(11-20) TiPdGe surface (No. 186), 8.4 Å thin film / GGA-PBEsol / surface energy per unit area: 1.92 J/m2
BaMnFeAs2 (No. 119), V_As^0 defect, simulation box of 25 atoms / r²SCAN / average nearest-neighbor outward relaxation at the defect site: -0.105 angstrom / maximum host-atom displacement: 0.277 angstrom
Pt4SSe6Te (No. 8), V_Se^0 defect (site 4 of 6), simulation box of 24 atoms / HISS / DOS within ~0.4 eV of EF: 0.197 states/eV per atom
ordered Zr0.75Ti0.25Te2, As_Te defect (next to 1 Ti and 2 Zr) in a sheet, substitution level 1/24 / r²SCAN / work function φ: 5.23 eV
matlockite-type BiOCl / r²SCAN+D3(BJ) / electron band mass: 0.36 m_e
HfTaS2Se2, Sb_Hf defect in a sheet, substitution level 1/6 / r²SCAN+rVV10 (remark: doubtful) / work function φ: 4.97 eV
Hf4CoAg (P4/mmm), (110) surface, 8.9 Å film / HSE / DOS within ~0.2 eV of EF: 0.528 states/eV per atom / spin polarisation near the Fermi level: -1.76 % / largest atomic spin magnetic moment: 1.658 μB
BaRh2Zn2 (No. 139), Cs_Ba defect, substitution level 1/5 / optB88-vdW / DOS within ~0.4 eV of EF: 0.583 states/eV per atom
Sc5O2 (No. 15), C_O defect, x_C = 25% / HSEsol / DOS within ~0.4 eV of EF: 0.706 states/eV per atom
TiNb2Zn6 (P6/mmm), (10-10) surface, 18.9 Å film / WC (remark: doubtful: it includes the strain energy of another functional's geometry) / surface energy per unit area: 2.17 J/m2
LiBiZr2O6 (No. 146), F_O defect (site 2 of 2), x_F = 8.33% / AM05 / calculated width of the largest electronic gap close to EF: 1.787 eV / calculated E_gap (HOMO-LUMO): 0.205 eV
WFePt2 (No. 139) / GGA-PBEsol / net magnetization: 0.50 Bohr magnetons per atom
Mg15Mn (No. 187), V_Mg^0 defect (site 2 of 5), magnesium-rich, 48 atoms/cell / BLYP (remark: doubtful: it includes the strain energy of another functional's geometry) / defect formation enthalpy ΔHf: 0.30 eV
(11-20) KNaHg2Br6 surface (No. 148), 14.2 Å thin film / HSE / calculated minimum direct band gap: 3.728 eV
ZnVAlO4 (No. 74), neutral vanadium on the Al site, simulation box of 28 atoms / r²SCAN / average nearest-neighbor outward relaxation at the defect site: 0.089 angstrom / maximum host-atom displacement: 0.093 angstrom
SrMgPd5P2 (No. 123), Se_P defect, substitution level 1/8 / AM05 (remark: doubtful: it includes the strain energy of another functional's geometry) / substitutional energy: 0.67 eV
(110) Sc2ZrPd surface (No. 123), 4.6 Å thin film / PBEsol+DMFT / maximum PM-phase persistent d-shell moment: 0.000 μB / maximum instantaneous local moment of a d shell: 0.739 μB / QP mass enhancement: 1.002
Pb7S6Se (No. 148), V_Pb^0 defect (next to 6 S), pure-element reservoirs, 28-atom supercell / r²SCAN+rVV10 (remark: doubtful) / defect formation enthalpy ΔHf: 2.25 eV
Ga3Al5N7As (No. 8), V_N^0 defect (site 6 of 7), pure-element reservoirs, 32-atom supercell / mBEEF (remark: doubtful: it includes the strain energy of another functional's geometry) / defect formation enthalpy ΔHf: 4.73 eV
ThPtAl (No. 157) / MS-PBEl / DOS within ~0.4 eV of EF: 0.511 states/eV per atom
BaSi7P10 (No. 1), Se_P defect (site 4 of 10), x_Se = 5% / MGGAC / calculated width of the largest electronic gap close to EF: 1.208 eV / calculated E_gap (HOMO-LUMO): 0.000 eV
KClF6 (No. 148) / LAK / calculated width of the largest electronic gap close to EF: 3.504 eV / calculated E_gap (HOMO-LUMO): 3.504 eV
Hf2Sn3S9Se (No. 8) / PET-MAD-S 1.6+D3(BJ) (machine-learned potential) / formation enthalpy: -1.08 eV per atom
CaRuB (No. 129) / r²SCAN+SOC / formation enthalpy: -0.36 eV per atom
(010) Cd3S2Te surface (No. 43), 6.4 Å thin film / r²SCAN / conduction band minimum below the vacuum level: 3.81 eV
PtAu3Pd2Cu6 (I4mm) / r²SCAN / density ρ: 13.72 g/cm3 / average distance from each atom to its closest neighbor: 2.629 angstrom / length of lattice vector a: 4.025 angstrom / c lattice constant: 20.62 angstrom / average distance between Pt and its 12 nearest neighbours: 2.715 angstrom / average distance between Au and its 12 nearest neighbours: 2.733 angstrom
MgCd6SeTe6 (R3m) / HSE / calculated width of the largest electronic gap close to EF: 1.561 eV / calculated E_gap (HOMO-LUMO): 1.561 eV
AlB2-type MgB2 (No. 191), Zr_Mg defect, x_Zr = 4.17% / r²SCAN / length of lattice vector a: 3.073 angstrom / c lattice constant: 3.516 angstrom / average distance from the dopant site to its 12 nearest neighbors: 2.503 angstrom / relative change in volume per atom: 0.465 %
W3Co2Rh (No. 2) / r²SCAN / average distance between Rh and its 12 nearest neighbours: 2.686 angstrom
LaYPd4Al2 (No. 187) / HSE / DOS within ~0.4 eV of EF: 0.416 states/eV per atom
(110) InGaAlP3 surface (No. 36), 3.9 Å thin film / GGA-PBEsol / surface energy per unit area: 0.65 J/m2
BaCu (No. 166), Sr_Ba defect, substitution level 1/14 / BEEF-vdW (remark: doubtful: it includes the strain energy of another functional's geometry) / substitutional energy: -0.01 eV